Compound; Space group; Functional; Volume [Å³ per atom]
Ho2PtGe6; Cmce; r²SCAN; 20